Task: estimate the r2SCAN molecular dynamics result for the recoil ejection of H from the surface of Si3N4(0001) (β phase, OH coverage: 6.0 nm⁻², NH coverage: 6.0 nm⁻²) (kick along the outward normal to the H atom, which has 1 H-N bond to the surface and lies 0.69 Å below the highest atom, 1.50 nm² cell at 0 K, one trajectory after a recoil of 5.403 eV).
Answer: site-projected magnetic moment of the H (atomic spheres) at 38.53 fs 0.38 μ_B